Task: estimate the optB86b-vdW on r2SCAN geometries result for Mg substituting for Al (MgAl) in Ru<sub>2</sub>Al<sub>3</sub> (No. 139) (the lowest of the inequivalent sites, rich limits set by the pure elements or spontaneous vacancies, ignoring other compounds) (remark: not checked against measurements).
Answer: Mg impurity formation energy in the Ru-rich limit, referenced to bulk Mg 0.18 eV and Mg impurity formation energy in the Al-rich limit, referenced to bulk Mg 1.30 eV

Q: What does r²SCAN give for the Pt interstitial (Pt<sub>i</sub>) in 4H-SiC (4H polytype, charge -2)?
A: The QTAIM charge of a single Si atom 2.6 Å away from the defect centre is 2.72 e, the QTAIM charge of a single C atom 2.8 Å away from the defect centre is -2.66 e, the QTAIM charge of a single C atom 3.0 Å away from the defect centre is -2.79 e, the QTAIM charge of a single Si atom 3.0 Å away from the defect centre is 2.73 e, the QTAIM charge of a single Si atom 3.1 Å away from the defect centre is 2.71 e and the Bader charge of one C atom 3.3 Å from the defect center (lower value of the 2 types at that distance) is -2.82 e.

Q: What does r2SCAN with semicore states give for a Zn atom (bonded to 5 O at 2.03 to 2.43 Å) in a-InGaZnO (In:Ga:Zn = 1:1:2) (defect-free, quenched sample 8) (remark: such values missed their lab check; a learned potential made the glass)?
A: The ⁶⁷Zn NMR quadrupolar coupling parameter C_Q is 31.4 MHz.

Q: What does optB88-vdW//rev-vdW-DF2 give for the reaction Al(CH3)3* → Al(CH3)2* + CH3* on Mo(321) precovered with 7.2 CH3 per nm² (1.11 nm² cell) (remark: the same calculation in rev-vdW-DF2 missed its lab check on clean surfaces' barriers; the saddle has no imaginary mode on a rigid slab; the layer rearranges into a higher form than its reference, and a lower one may exist; the search may have missed a lower arrangement of the layer; it binds differently on the clean surface; the clean surface's value is doubtful)?
A: The change in transition-state energy from the clean surface, with both energies relative to the gas is 2.58 eV.

Q: What does HSE06 on r2SCAN geometries give for an O atom (bonded to 3 Ga; to 4 Ga without the defect; 3.42 Å from the defect) at interstitial H (charge +1; as a hydroxyl; nearest metals Ga at 2.5 Å, Ga at 2.5 Å, Ga at 2.7 Å, Ga at 2.9 Å and Ga at 3.1 Å) in a-Ga<sub>2</sub>O<sub>3</sub> (remark: such values missed their lab check; a learned potential made the glass)?
A: The ¹⁷O quadrupolar coupling constant C_Q is 5.68 MHz.

Task: estimate the ωB97X-D3(BJ) result for the gas-phase ligand-exchange reaction B(CH<sub>2</sub>CH<sub>3</sub>)(CH<sub>3</sub>)<sub>2</sub> + Zn(C<sub>2</sub>H<sub>5</sub>)<sub>2</sub> → B(CH<sub>2</sub>CH<sub>3</sub>)<sub>2</sub>(CH<sub>3</sub>) + Zn(C<sub>2</sub>H<sub>5</sub>)(CH<sub>3</sub>).
Answer: reaction entropy ΔS<sub>r</sub> (298 K, 1 bar) -0.3 J/(mol K) and ZPE correction to ΔH<sub>rxn</sub> -0.7 kJ mol⁻¹

Q: What does r²SCAN give for the Ca-Si pair (CaY–SiY) in cubic Y<sub>2</sub>O<sub>3</sub> (in its lowest form at each charge) (remark: the pair may not be bound; its two charges lie on unlike sites or axes; not checked against measurements)?
A: The transition level ε(0/−2) measured from the VBM is 4.24 eV, the pressure coefficient of the energy separation from the VBM up to the (0/-2) level is 43 meV/GPa and the pressure coefficient of the (0/-2) transition level relative to the conduction band, as depth below the CBM is -16 meV/GPa.

Q: What does PBEsol give for polar o-HfO<sub>2</sub> with 6.25% of the cations replaced by Gd and 1.56% of the O sites left vacant as compensation (clamped to the polar phase's (111) plane at 0% biaxial strain, in its own lowest orientation, one quasi-random Hf30Gd2O63 cell) (remark: not checked against measurements)?
A: The total energy relative to the ferroelectric orthorhombic (Pca2_1) film is 0.0 meV per formula unit.